formula; symmetry; case; functional; remark; result
LaNiIn; P-62m; r²SCAN geometry; r2SCAN + SOC; -; "ballistic conductance per unit area across the (0001) plane 0.572 ×10¹⁵ S/m²; ballistic conductance per unit area across the (10-10) plane 0.350 ×10¹⁵ S/m²; ballistic conductance per unit area across the (11-20) plane 0.351 ×10¹⁵ S/m²; ballistic conductance per unit area across the (10-11) plane 0.533 ×10¹⁵ S/m²"
Cr3Si-type Nb3Pt; -; r²SCAN geometry; r2SCAN + SOC; the lattice has imaginary phonons at 295 K in one or more functionals; "ballistic conductance per unit area across the (001) plane 0.393 ×10¹⁵ S/m²; ballistic conductance per unit area across the (110) plane 0.413 ×10¹⁵ S/m²; ballistic conductance per unit area across the (111) plane 0.424 ×10¹⁵ S/m²"
Li5Sn2; R-3m; r²SCAN geometry; LAK; -; "ballistic conductance per unit area across the (0001) plane 0.299 ×10¹⁵ S/m²; ballistic conductance per unit area across the (10-10) plane 0.317 ×10¹⁵ S/m²; ballistic conductance per unit area across the (11-20) plane 0.310 ×10¹⁵ S/m²; ballistic conductance per unit area across the (10-11) plane 0.319 ×10¹⁵ S/m²"
ZrTi2Ga4; I4/mmm; r²SCAN geometry; DFT-HSE06; -; "ballistic conductance per unit area across the (001) plane 0.740 ×10¹⁵ S/m²; ballistic conductance per unit area across the (100) plane 0.446 ×10¹⁵ S/m²; ballistic conductance per unit area across the (110) plane 0.422 ×10¹⁵ S/m²; ballistic conductance per unit area across the (101) plane 0.616 ×10¹⁵ S/m²; ballistic conductance per unit area across the (111) plane 0.570 ×10¹⁵ S/m²"
Hf5CuSb3; P63/mcm; r2SCAN structure; DFT-HSE06; -; "ballistic conductance per unit area across the (0001) plane 0.468 ×10¹⁵ S/m²; ballistic conductance per unit area across the (10-10) plane 0.244 ×10¹⁵ S/m²; ballistic conductance per unit area across the (11-20) plane 0.249 ×10¹⁵ S/m²; ballistic conductance per unit area across the (10-11) plane 0.407 ×10¹⁵ S/m²"
Rb2Zn5Sb4; Cmcm; after r2SCAN structural relaxation, unit cell with b < a < c; DFT-PBEsol; "without dispersion, so weakly bound layers or chains may lie too far apart; its Fermi surface is small, so slight doping could change this greatly; it has a gap, or nearly one, in some functional, so may be no metal"; "ballistic conductance per unit area across the (001) plane 0.0357 ×10¹⁵ S/m²; ballistic conductance per unit area across the (100) plane 0.0427 ×10¹⁵ S/m²; ballistic conductance per unit area across the (010) plane 0.0281 ×10¹⁵ S/m²; ballistic conductance per unit area across the (110) plane 0.0335 ×10¹⁵ S/m²; ballistic conductance per unit area across the (101) plane 0.0416 ×10¹⁵ S/m²; ballistic conductance per unit area across the (011) plane 0.0300 ×10¹⁵ S/m²"
LuCuSn; P6_3mc; r²SCAN geometry; DFT-r2SCAN; -; "ballistic conductance per unit area across the (0001) plane 0.0859 ×10¹⁵ S/m²; ballistic conductance per unit area across the (10-10) plane 0.146 ×10¹⁵ S/m²; ballistic conductance per unit area across the (11-20) plane 0.150 ×10¹⁵ S/m²; ballistic conductance per unit area across the (10-11) plane 0.136 ×10¹⁵ S/m²"
Cs7O; P-6m2; r2SCAN structure; DFT-r2SCAN; -; "ballistic conductance per unit area across the (0001) plane 0.0987 ×10¹⁵ S/m²; ballistic conductance per unit area across the (10-10) plane 0.105 ×10¹⁵ S/m²; ballistic conductance per unit area across the (11-20) plane 0.108 ×10¹⁵ S/m²; ballistic conductance per unit area across the (10-11) plane 0.111 ×10¹⁵ S/m²"
Ca2MgPt2; Immm; -; TASK; not checked against measurements; "ballistic conductance per unit area across the (001) plane 0.378 ×10¹⁵ S/m²; ballistic conductance per unit area across the (100) plane 0.520 ×10¹⁵ S/m²; ballistic conductance per unit area across the (010) plane 0.576 ×10¹⁵ S/m²; ballistic conductance per unit area across the (110) plane 0.553 ×10¹⁵ S/m²; ballistic conductance per unit area across the (101) plane 0.523 ×10¹⁵ S/m²; ballistic conductance per unit area across the (011) plane 0.535 ×10¹⁵ S/m²"
B1 yttrium monobismuthide; -; r²SCAN geometry; r2SCAN + SOC; without dispersion, so weakly bound layers or chains may lie too far apart; "ballistic conductance per unit area across the (001) plane 0.121 ×10¹⁵ S/m²; ballistic conductance per unit area across the (110) plane 0.124 ×10¹⁵ S/m²; ballistic conductance per unit area across the (111) plane 0.127 ×10¹⁵ S/m²"
YNiC2; Amm2; r²SCAN geometry, a < b < c setting; DFT-PBEsol; the lattice has imaginary phonons at 295 K in one or more functionals; ballistic conductance per unit area across the (111) plane 0.423 ×10¹⁵ S/m²
L12 ScGa3; Pm-3m; -; TASK; not checked against measurements; "ballistic conductance per unit area across the (001) plane 0.801 ×10¹⁵ S/m²; ballistic conductance per unit area across the (110) plane 0.795 ×10¹⁵ S/m²; ballistic conductance per unit area across the (111) plane 0.777 ×10¹⁵ S/m²; mean ballistic G/A, averaged over all planes 0.795 ×10¹⁵ S/m²"